{"formula": "Co15Fe8B6", "sg": "Fm-3m", "xc": "r2SCAN", "site magnetic moment (max.) [μB]": 2.47, "saturation magnetization [T]": 1.78, "abs(P(EF)) [%]": 63, "energy change from FM to the most stable non-FM ordering [meV per magnetic atom]": 32}